DFT results

ωB97X-D3(BJ) gives the ligand redistribution RuCl2(CO)3(g) + AlH3(g) → RuHCl(CO)3(g) + AlH2Cl(g) a distance between the Ru and Cl atoms of the reacting bond in the first reactant of 2.31 Å, a Mayer's bond order for the reacting ruthenium-chlorine bond in the first-listed reactant of 0.95, a Hirshfeld charge of Ru in the first reactant of 0.39 e, a length of the reacting Al–H bond in the second reactant of 1.59 Å, a Mayer bond index for the Al-H bond that reacts in the second reactant of 0.95 and an aluminum partial charge in reactant 2 (Hirshfeld scheme) of 0.49 e.
optB88-vdW//rev-vdW-DF2 predicts that CH3C(CH)O(ads) → CH3C(C)O(ads) + H(ads) on the Co(0001) surface (remark: the same calculation in rev-vdW-DF2 missed its lab check) has a forward barrier E_a,fwd, referenced to the adsorbed reactant of 0.69 eV.
RPBE//rev-vdW-DF2 gives MoF5 on Mo(110) with 7.1 preadsorbed F atoms per nm² (1.12 nm² cell) (remark: a rough estimate, and no saddle; the path's top lies elsewhere) a penetration barrier through the adlayer, relative to the gas-phase molecule of 0.65 eV.
ωB97M-V//ωB97X-D3(BJ) predicts that the gas-phase ion-pair formation e⁻ + SO2Br2 → SO2Br⁺ (rearranged) + Br⁻ + e⁻ (remark: not checked against measurements) has a thermodynamic threshold (T = 0 K) of 8.13 eV.
RPBE//r²SCAN+rVV10 predicts that the reaction HBr(g) → HBr(surface, split or whole) on HBr-covered rutile TiO2(110) (1.7 HBr/nm², initially bare) (1.15 nm² cell) (remark: not checked against measurements; sensitive to the slab's thickness) has an avg. reaction energy, zero to current coverage of -0.68 eV and an incremental reaction energy, averaged from 0.9 per nm² up to this coverage of -0.61 eV.
r²SCAN+rVV10 predicts that Ti(OiPr)4 adsorbed on TiN(111), with a full layer of O in the places of the next N (coverage 0.68 per nm², intact) (remark: not checked against measurements; an idealized termination; a bond of the surface opens) has an adsorbate binding energy E_b (more negative = stronger binding) of -2.09 eV.
DD-PBE0 on HSE06 geometries gives interstitial C in wurtzite AlN (space group P63mc) (charge +3, spin 1/2, about C3v symmetry, nucleus: Al with 4 N at 1.81 to 1.94 Å and 1 C at 2.24 Å, 2.24 Å from the atom with the most spin, mean of 3 alike) (remark: this charge is never the stable one; a lower, rearranged state exists; the isotropic part lacks core polarization) a ²⁷Al isotropic hyperfine coupling constant of 1.51 MHz and a ²⁷Al anisotropic hyperfine constant b (A∥ = a + 2b) of 0.42 MHz.
r2SCAN meta-GGA predicts that Te-substituted Si3Ge (P-4m2, 12.5% of the Ge sublattice, dopant concentration 1.5×10²¹ cm⁻³) (ordered alloy, periodic array of neutral dopants, at the undoped r2SCAN lattice, no spin-orbit coupling) (remark: not checked against measurements) has a height of the Fermi level above the conduction band bottom for rigid-band doping of the pure crystal to the same free-electron density of 0.718 eV and a rigid-band density of states at the Fermi level of the undoped host at the same electron concentration of 9.8e+21 per eV per cm³.
PBEsol ΔSCF on r²SCAN+rVV10 geometries gives a C atom (bonded to 3 H and C; 2.4 Å above the adsorbate-free surface's top heavy atom) of intact adsorbed C2H6 on Ir(111) slab with a p(2×2) array of O adatoms in threefold fcc positions (¼ monolayer) (coverage 0.98 per nm²) (remark: not checked against measurements) a C 1s CLS (reference: C bonded to 3 H and C in C2H6 gas, adsorbate-free surface WF added) of -1.18 eV.
rev-vdW-DF2 gives the (102) surface of rhodium monosilicide (RhSi) (space group Pnma) (outer planes as cut: Rh/Si/RhSi/Si at depths of 0.0/0.1/0.5/0.8 Å, axes: 5.6 × 3.1 × 6.4 Å) (remark: not checked against measurements) a WF of 5.04 eV.
HSE06 on r²SCAN geometries predicts that an O atom (bonded to 3 In; to 4 In without the defect; 3.26 Å from the defect) at interstitial H (charge -1; as a hydroxyl; nearest metals In at 2.5 Å, In at 2.8 Å, In at 2.8 Å, Ga at 2.8 Å and Zn at 2.9 Å) in amorphous InGaZnO_x (In/Ga/Zn molar ratio 10/1/1) (remark: such values missed their lab check; a learned potential made the glass; it may ionize in a larger cell; metals trap two of the electrons, and in HSE06 such forms are almost never as stable as charge +1; includes a lasting rearrangement of the glass) has a C_Q(¹⁷O) of 2.44 MHz.
HSE06+D3(BJ) predicts that an S vacancy near the interface of amorphous SiO2 on monolayer MoS2 (1.5 Å into the monolayer MoS2 from interface 2, at a site bonded to 3 Mo) (remark: one site in one model; a nearby site is lower; the defect moves or rebonds away from this site; not converged with the cell's size; a broken-symmetry spin state; this method missed its lab check) has a thermodynamic charge transition level ε(0/-1) relative to the valence band maximum of monolayer MoS2 of 1.29 eV, a transition level below conduction band of monolayer MoS2 (0/-1) of 0.83 eV, an ε(0/-1) − E_VBM, a-SiO2 of 4.07 eV and a thermodynamic transition level (0/-1), energy below the conduction band minimum of amorphous SiO2 of 3.40 eV.
r2SCAN meta-GGA gives an In atom (neighbours O at 2.11, 2.13, 2.16, 2.19 and 2.19 Å; nearest metal Zn at 2.93 Å; 2.36 Å from the defect) at an O vacancy (charge +1; the missing O was bonded to 2 In and 2 Zn; nearest metals In at 1.9 Å, Zn at 2.1 Å, In at 2.4 Å, Zn at 2.5 Å and Zn at 3.5 Å) in amorphous InGaZnO_x (In/Ga/Zn molar ratio 2/1/3) (remark: not checked against measurements; a learned potential made the glass; this method's Ga and In couplings were 30 to 70% too small in two measured radicals; the isotropic part lacks core polarization; this form is never the stable one in HSE06) a ¹¹⁵In isotropic hyperfine coupling constant of 66.1 MHz, a ¹¹⁵In hyperfine interaction along the principal axis of weakest coupling of 59.2 MHz, a principal ¹¹⁵In hyperfine coupling constant of intermediate magnitude of 61.0 MHz and a principal ¹¹⁵In hyperfine coupling constant of greatest magnitude of 78.1 MHz.
HSE06 on r²SCAN geometries gives an O atom (bonded to 3 Ga; 3.31 Å from the defect) (the higher in coupling of 2 such) at an O vacancy holding one H (charge -1; as H on metal; the missing O was bonded to 3 Ga; nearest metals Ga at 1.7 Å, Ga at 1.9 Å, Ga at 2.3 Å, Ga at 3.4 Å and Ga at 3.6 Å) in amorphous Ga2O3 (remark: such values missed their lab check; a learned potential made the glass; metals trap two of the electrons, and in HSE06 such forms are almost never as stable as charge +1) a C_Q(¹⁷O) of 6.45 MHz.
HSE06 on r²SCAN+rVV10 geometries gives Sr-doped antipolar orthorhombic Pbca HfO2 with 3.12% Sr on the cation sites and 1.56% charge-compensating O vacancies on the O sites (clamped to the polar phase's (111) plane at +2% biaxial strain, in its own lowest orientation, one quasi-random Hf31SrO63 cell) (remark: not checked against measurements) an E_HOMO − E_HOMO(polar Pca2_1 film), anion-aligned of -0.05 eV and a lowest unoccupied level relative to that of the polar Pca21 film, aligned at the anions of 0.49 eV.
PBE0-D3(BJ)/SMD//B3LYP-D4 gives the aqueous wet-etch step in which two HF together break the Si-O bond of the SiO2 model Si(OH)3-OSiH3 (3 further explicit waters, etchant at 1 mol/L, its parts already together, associative path) (remark: this method missed its lab check) a relative Gibbs energy of the pre-reactive complex (25 °C, separated reactants as zero) of 16.1 kJ mol⁻¹, a relative Gibbs energy of TS1 (Si-F bond forming and H transfer, 25 °C, separated reactants taken as zero) of 60.8 kJ mol⁻¹, a Gibbs energy change from the separated reactants to the first intermediate (adduct) at 25 °C of 41.4 kJ mol⁻¹, a free energy of the second transition state (3 hydrogen transfers) with respect to the isolated reactants at 25 °C of 46.4 kJ mol⁻¹, a Gibbs free energy change from the separated reactants to the second intermediate, an adduct, at 25 °C of 44.1 kJ mol⁻¹ and a Gibbs energy ΔG of the post-reactive complex relative to the reactants at infinite separation (25 °C) of 8.3 kJ mol⁻¹.
rev-vdW-DF2 predicts that the decomposition of adsorbed Ru(acac)3 to adsorbed Ru(acac)2 and adsorbed acetylacetonate on the ruthenium (0001) surface precovered with 5.0 hydrogen atoms per square nanometer (1.59 nm² cell, acac: acetylacetonate) (remark: this method missed its lab check on clean surfaces' barriers; the search may have missed a lower arrangement of the layer; DFT didn't follow the whole path; the clean surface's value is doubtful) has a change in apparent activation energy relative to the clean surface, both measured from the gas phase of 0.17 eV.
rev-vdW-DF2 predicts that Cu_6/H:Ge(100)-(2×1), each dimer atom singly H-capped (lowest form found, unreacted with the surface) (remark: the same calculation in r2SCAN+rVV10 missed its lab check; an atom lies within the surface; includes the cost of raising sunken adatoms to the surface; a larger cell may hold a lower, longer shape; rests on an intact structure that is metastable against reacting with the surface) has an average adatom–adatom binding energy per atom of the cluster, isolated-adatom reference (positive = attractive) of 0.79 eV and a dissociation energy for loss of one atom as an isolated adatom of 1.03 eV.
rev-vdW-DF2 gives a cod adlayer on Rh(111) (1.57 nm² cell, cod: 1,5-cyclooctadiene) (remark: the surface itself rearranges; at best metastable in rev-vdW-DF2; a forced packing, past saturation) a work function Φ at 5.1 nm⁻² of 3.83 eV and a mean net charge per adsorbate from Bader analysis, coverage 5.1 per nm² of -0.17 e.
r²SCAN+rVV10 gives the etch step (*O)2SiF2 + CHF3(g) → (*O)SiF3 + *OCHF2 (CHF3 breaking the Si-O back bond; once the site has reacted with 1 HF) on OH-terminated amorphous SiO2 (4.1 OH nm⁻²) (at the Si that starts bonded to F at 1.57, F at 1.58, O at 1.60 and O at 1.61 Å, whose 1.61 Å bond breaks, 1.45 nm² cell) (remark: one patch of a glass that a learned potential made; one site of one small amorphous model; the saddle may be that of another motion; the surface is metastable, as it has a lower form; charges from the smooth valence density) a net atomic charge of the reacting Si in the TS from Bader analysis of 3.29 e, a net atomic charge of the reacting O in the TS from Bader analysis of -1.57 e, a net atomic charge of the reacting C in the TS from Bader analysis of 1.62 e and a net atomic charge of the reacting F in the TS from Bader analysis of -0.84 e.
r²SCAN+rVV10 predicts that a slab model of the tetragonal Hf0.5Zr0.5O2 (112) surface (P42/nmc, free-standing, 8 cation layers) (indexed on a 3.6 × 3.6 × 5.2 Å cell, Hf and Zr in alternate planes, with 1 × (3 O replaced by 2 N) on each face per 37 Å² cell) (remark: not checked against measurements; it may have no barrier to the lower form; only metastable) has a mean QTAIM charge of the cations in cation plane 7 from the surface with the higher vacuum level of 2.58 e and a mean QTAIM charge of the cations in cation plane 8 from the surface with the higher vacuum level of 2.44 e.
B2GP-PLYP-D3(BJ)//ωB97X-D3(BJ) predicts that gaseous CoI(CO)3 (name: tricarbonyliodocobalt) (remark: not checked against measurements; spin-contaminated; probably a little low, as the bonds to iodine come out too short) has a vertical detachment energy of the anion of 2.28 eV.
non-spin-polarized r²SCAN+rVV10//rev-vdW-DF2 in VASP predicts that the reaction CCCHCCF* → CCCHCC* + F* on θ-CuAl2(001) (remark: the same calculation in rev-vdW-DF2 missed its lab check; these minima needn't be the lowest) has a forward barrier height from the neighboring reactant-side minimum to the saddle point of 0.297 eV and a reverse barrier from the local minimum just after the transition state of 1.932 eV.
r²SCAN+rVV10 gives SiH2(NMe2)2 adsorbed on bare C54-TiSi2(001) (coverage 0.64 per nm², intact) (remark: the thin slab distorts; the surface is metastable, as it has a lower form) an adsorbate charge state from Bader charge analysis (net charge, electron gain negative) of -0.80 e and an adsorbate-induced work-function shift, Δφ of -0.31 eV.
a collision-limit estimate on r²SCAN-D4//PBE0-D3(BJ) predicts that the gas-phase reaction MgBr → Mg + Br (remark: not checked against measurements) has an upper-bound log10 k(p→∞) at 200 °C, with k in s⁻¹ of -17.8, an upper-bound log10 k(p→∞) at 300 °C, with k in s⁻¹ of -12.3 and an upper-bound log10 k(p→∞) at 400 °C, with k in s⁻¹ of -8.4.
HSE06 hybrid DFT gives the C_O defect in rock-salt magnesium monoxide (charge 0, spin 1, about D3d symmetry, nucleus: O with 6 Mg at 2.08 to 2.11 Å, 3.03 Å from the atom with the most spin, mean of 6 alike) an isotropic hyperfine interaction with the oxygen-17 nucleus of -0.71 MHz, a uniaxial hyperfine constant b of the oxygen-17 nucleus (A∥ = a + 2b) of -1.00 MHz, an electric quadrupole interaction constant eQV_zz/h of O-17 of 0.49 MHz, a quadrupolar asymmetry parameter η_Q of 0.30, an integrated spin magnetization in the atom's Voronoi volume of 0.008 electrons and an atomic p spin population ρ_p (PAW sphere) of 0.007 electrons.
r²SCAN on r²SCAN+rVV10 geometries gives a Ti atom (bonded to 4 O, and to O of the surface) of intact adsorbed Ti(OMe)4 on OH-terminated amorphous Al2O3 (7.2 OH nm⁻²) (coverage 0.90 per nm²) (remark: one small patch, and a learned potential made the glass; the surface is metastable, as it has a lower form) a Bader charge on Ti in the ground state of 2.24 e.
rev-vdW-DF2 predicts that an ordered monolayer of the alcohol C4H10O (R-OH → RO* + ½ H2, R = butyl) on clean tungsten (110) surface (4.04 molecules per nm², 2 per cell) (remark: this kind of calculation missed its lab check; such tilts were far too large) has a mean θ_tilt (tail axis to surface normal) of 40.5 deg.
r2SCAN meta-GGA predicts that the V_O–Si_Hf center in hafnium(IV) silicate (HfSiO4) (space group I41/amd) (charge +2, Cs symmetry, local vibrational mode: the 2nd highest of 5, mostly of atoms other than the defect's Si, in a phonon gap) (remark: its lab check passed, but had no case like this) has a harmonic wavenumber of 837 cm^-1 and a harmonic mode frequency ω at a supercell size of 96 sites of 836 cm^-1.
rev-vdW-DF2 predicts that an ordered monolayer of the amine C8H19N (R-NH2 → RNH2*, R = octyl) on clean copper (100) surface (5.26 molecules per nm², 2 per cell) (remark: this kind of calculation missed its lab check) has a height of the monolayer's topmost atom above that of the uncoated surface, excluding hydrogen atoms of 11.7 Å.
rev-vdW-DF2 with spin-orbit coupling predicts that a 4-layer stack of H-MoTe2 in AbA BcB CaC BcB stacking (sites lettered from the bottom, anions in capitals) (remark: not checked against measurements) has a CBM weight on layer 1 from the bottom of 28 %, a CBM weight on layer 2 from the bottom of 39 %, a CBM weight on layer 3 from the bottom of 23 % and a CBM weight on layer 4 from the bottom of 10 %.
LAK on r²SCAN geometries gives an O atom (bonded to 1 In and 2 Zn; 3.17 Å from the defect) at an O vacancy (charge 0; the missing O was bonded to 3 In and 1 Zn; nearest metals In at 1.5 Å, Zn at 1.8 Å, In at 2.3 Å, In at 2.9 Å and Zn at 3.3 Å) in amorphous InGaZnO_x (In/Ga/Zn molar ratio 5/1/6) (remark: such values missed their lab check; a learned potential made the glass) a C_Q(¹⁷O) of -3.14 MHz.